First-principles data

Au$_{4}$In$_{5}$La (space group #12)
functional: r2SCAN meta-GGA
volume per atom: 24.8 Å^3/atom

LiS$_{8}$Ti$_{4}$ (space group #12)
functional: r2SCAN meta-GGA
volume per atom: 19.3 Å^3/atom

La$_{8}$PtSn$_{2}$ (space group #12)
functional: r2SCAN meta-GGA
volume per atom: 32.7 Å^3/atom

B2 CaCd (space group #221)
functional: r2SCAN meta-GGA
volume per atom: 27.8 Å^3/atom

AcB$_{2}$Ru$_{2}$ (space group #70)
functional: r2SCAN meta-GGA
volume per atom: 15.7 Å^3/atom

As$_{4}$AuLa$_{2}$Pt$_{3}$ (space group #115)
functional: r2SCAN meta-GGA
volume per atom: 20.2 Å^3/atom

cubic perovskite CoH$_{3}$Mg
functional: r2SCAN meta-GGA
volume per atom: 7.2 Å^3/atom

AsCrO$_{4}$ (space group #109)
functional: r2SCAN+U
volume per atom: 9.6 Å^3/atom

ordered ScSI$_{0.5}$Cl$_{0.5}$ (space group #25)
functional: r2SCAN+rVV10
volume per atom: 26.1 Å^3/atom

Co$_{2}$Cu$_{2}$La$_{5}$ (space group #46)
functional: r2SCAN meta-GGA
volume per atom: 25.1 Å^3/atom

F$_{6}$K$_{2}$Pb (space group #164)
functional: r2SCAN meta-GGA
volume per atom: 15.9 Å^3/atom

Ge$_{4}$Ni$_{2}$Sr$_{3}$ (space group #12)
functional: r2SCAN meta-GGA
volume per atom: 23.2 Å^3/atom

Ag$_{3}$AuLa$_{4}$ (space group #25)
functional: r2SCAN meta-GGA
volume per atom: 28.5 Å^3/atom

C$_{2}$CaNiO$_{6}$ (space group #148)
functional: r2SCAN+U
volume per atom: 10.5 Å^3/atom

AgZn$_{5}$Zr$_{4}$ (space group #123)
functional: r2SCAN meta-GGA
volume per atom: 17.8 Å^3/atom

Ca$_{5}$N$_{4}$Pu (space group #12)
functional: r2SCAN meta-GGA
volume per atom: 19.1 Å^3/atom

C$_{8}$H$_{11}$Cl$_{2}$O$_{2}$PPd (space group #2)
functional: r2SCAN+rVV10
volume per atom: 11.2 Å^3/atom

AuBi$_{5}$Sr$_{8}$ (space group #82)
functional: r2SCAN+rVV10
volume per atom: 36.3 Å^3/atom

BrFeTh (space group #164)
functional: r2SCAN+rVV10
volume per atom: 26.3 Å^3/atom

CaSe$_{2}$Sn (space group #123)
functional: r2SCAN+rVV10
volume per atom: 26.4 Å^3/atom

Cl$_{6}$NpRb (space group #163)
functional: r2SCAN+U
volume per atom: 34.3 Å^3/atom

ordered Mg$_{0.5}$Zn$_{0.5}$S (space group #122)
functional: r2SCAN meta-GGA
volume per atom: 21.1 Å^3/atom

B$_{4}$Gd$_{2}$O$_{9}$ (space group #2)
functional: r2SCAN meta-GGA
volume per atom: 9.5 Å^3/atom

NaGaBr4 (space group Pnma)
functional: r2SCAN+rVV10
volume per atom: 30.9 Å^3/atom